First-principles data

Formula; Case; Method; Remark; Result
aqueous scission of the aluminum–oxygen bond in Al(OH)F(H2O)-OAl(OH)2(H2O) (a molecular model for Al2O3) by HF in the presence of H3O⁺; 3 additional explicit water molecules, 1 M preassociated etchant, incoming ligand binds to the metal first; ωB97M-V/SMD//B3LYP-D4; "this method missed its lab check; the change with temperature is unreliable; the metal has fewer neighbors than in many solids, so may react far more easily than its film; the metal may hold too few waters; ωB97M-V's barriers on metals are below measured ones; forms with a further bridge, which can be much lower, were left out"; "Gibbs free energy of activation ΔG‡ at 80 °C for the greatest climb from the reactants or any previously reached minimum 53.8 kJ/mol; log₁₀(k_TST/s⁻¹) per bond (80 °C, [preassociated etchant] = 1 M) 4.9"
the aqueous cleavage of the Si-Si bond of SiH(GeH3)(SiH3)-SiH3 (a cluster model of SiGe) by OH⁻; 3 further explicit waters, etchant at 1 mol/L, associative path; ωB97M-V/SMD//B3LYP-D4; "this method missed its lab check; the change with temperature is unreliable"; "Gibbs free energy of activation ΔG‡ at 80 °C for the greatest climb from the reactants or any previously reached minimum 70.7 kJ/mol; log10 of the Eyring rate constant per bond (s⁻¹) at 80 °C and 1 M etchant 2.4"
the aqueous cleavage of the Si-Cl bond of SiCl(OH)2-Cl by water; 3 further explicit waters, in pure water, associative path; ωB97M-V/SMD//B3LYP-D4; "this method missed its lab check; the change with temperature is unreliable"; "Gibbs free energy of activation ΔG‡ at 80 °C for the greatest climb from the reactants or any previously reached minimum 42.5 kJ/mol; log10 of the per-bond transition state theory rate in s⁻¹ at 80 °C in pure H2O 6.6; Gibbs free energy of activation ΔG‡ at 160 °C for the greatest climb from the reactants or any previously reached minimum 55.3 kJ/mol; log10 of the per-bond transition state theory rate in s⁻¹ at 160 °C in pure H2O 6.3"
oxidation of the Si–H bond in the silicon cluster model SiH2(SiH3)–H by peracetic acid in water; with 3 extra water molecules treated explicitly, 1 mol L⁻¹ etchant, oxidation via a multistep mechanism; ωB97M-V/SMD//B3LYP-D4; "this method missed its lab check; the change with temperature is unreliable"; "Gibbs free energy of activation ΔG‡ at 80 °C for the greatest climb from the reactants or any previously reached minimum 151.4 kJ/mol; log10 of the Eyring rate constant per bond (s⁻¹) at 80 °C and 1 M etchant -9.5"
the aqueous oxidation of the Si-Si bond of Si(SiH3)(OH)2-SiH3 (a cluster model of silicon) by H2O2 with NH3; 3 further explicit waters, etchant at 1 mol/L, its parts already together, multistep oxidation; ωB97M-V/SMD//B3LYP-D4; "this method missed its lab check; the change with temperature is unreliable"; "Gibbs free energy of activation ΔG‡ at 80 °C for the greatest climb from the reactants or any previously reached minimum 61.8 kJ/mol; log₁₀(k_TST/s⁻¹) per bond (80 °C, [preassociated etchant] = 1 M) 3.7"
the aqueous cleavage of the Ge-H bond of GeH2(GeH3)-H (a cluster model of germanium) by HF2⁻; 3 further explicit waters, etchant at 1 mol/L, direct path with no adduct; ωB97M-V/SMD//B3LYP-D4; "this method missed its lab check; the change with temperature is unreliable; ωB97M-V's barriers for Ge and SiGe are far above those from measured etch rates"; "Gibbs free energy of activation ΔG‡ at 80 °C for the greatest climb from the reactants or any previously reached minimum 141.2 kJ/mol; log10 of the Eyring rate constant per bond (s⁻¹) at 80 °C and 1 M etchant -8.0"
the aqueous cleavage of the Ge-Si bond of Ge(SiH3)(OH)2-SiH3 (a cluster model of SiGe) by H2F3⁻; 3 further explicit waters, etchant at 1 mol/L, direct path with no adduct; ωB97M-V/SMD//B3LYP-D4; "this method missed its lab check; the change with temperature is unreliable; ωB97M-V's barriers for Ge and SiGe are far above those from measured etch rates"; "Gibbs free energy of activation ΔG‡ at 80 °C for the greatest climb from the reactants or any previously reached minimum 148.2 kJ/mol; log10 of the Eyring rate constant per bond (s⁻¹) at 80 °C and 1 M etchant -9.1"
aqueous cleavage of the Si-O bond of Si(C2H5)(OH)2-OSiH3 (a cluster model of a low-k film or a silane's monolayer) by HF with H3O⁺; 1 M pre-complexed etchant, +3 explicit H2O, associative route; ωB97M-V/SMD//B3LYP-D4; "this method missed its lab check; the change with temperature is unreliable"; "Gibbs free energy of activation ΔG‡ at 80 °C for the greatest climb from the reactants or any previously reached minimum 74.5 kJ/mol; log₁₀(k_TST/s⁻¹) per bond (80 °C, [preassociated etchant] = 1 M) 1.8"
the aqueous cleavage of the Si-O bond of Si(OSi(OH)3)(OH)2-OSi(OH)3 (a cluster model of SiO2) by F⁻; 3 further explicit waters, etchant at 1 mol/L, associative path; ωB97M-V/SMD//B3LYP-D4; "this method missed its lab check; the change with temperature is unreliable"; "Gibbs free energy of activation ΔG‡ at 80 °C for the greatest climb from the reactants or any previously reached minimum 56.4 kJ/mol; log10 of the Eyring rate constant per bond (s⁻¹) at 80 °C and 1 M etchant 4.5"
wet chemical oxidation of the In-P bond in InP (cluster model In(OH)2(H2O)-PH2) by aqueous H2O2; with 3 extra water molecules treated explicitly, 1 mol L⁻¹ etchant, oxidation via a multistep mechanism; ωB97M-V/SMD//B3LYP-D4; "this method missed its lab check; the change with temperature is unreliable; probably too high, as this functional overestimates saddles with a long O-O bond; the metal has fewer neighbors than in many solids, so may react far more easily than its film; the metal may hold too few waters; ωB97M-V's barriers on metals are below measured ones"; "Gibbs free energy of activation ΔG‡ at 80 °C for the greatest climb from the reactants or any previously reached minimum 125.8 kJ/mol; log10 of the Eyring rate constant per bond (s⁻¹) at 80 °C and 1 M etchant -5.7"
cleavage of the Si-N bond in Si(NHSiH3)2(NH2)-NHSiH3 (a Si3N4 model cluster) by aqueous F⁻; 3 additional explicit water molecules, 1 M etchant, associative mechanism; ωB97M-V/SMD//B3LYP-D4; "this method missed its lab check; the change with temperature is unreliable; ωB97M-V's Si-N barriers are far below those from measured etch rates"; "Gibbs free energy of activation ΔG‡ at 80 °C for the greatest climb from the reactants or any previously reached minimum 89.7 kJ/mol; log10 of the Eyring rate constant per bond (s⁻¹) at 80 °C and 1 M etchant -0.4"
H3O⁺-mediated acid hydrolysis of SiCl2(OH)-Cl at the silicon–chlorine bond in aqueous media; 3 additional explicit water molecules, 1 M etchant, associative mechanism; ωB97M-V/SMD//B3LYP-D4; "this method missed its lab check; the change with temperature is unreliable; probably too high, as the hydronium must stay beside the bond"; "Gibbs free energy of activation ΔG‡ at 80 °C for the greatest climb from the reactants or any previously reached minimum 82.8 kJ/mol; log10 of the Eyring rate constant per bond (s⁻¹) at 80 °C and 1 M etchant 0.6; Gibbs free energy of activation ΔG‡ at 160 °C for the greatest climb from the reactants or any previously reached minimum 99.4 kJ/mol; log10 of the Eyring rate constant per bond (s⁻¹) at 160 °C and 1 M etchant 1.0"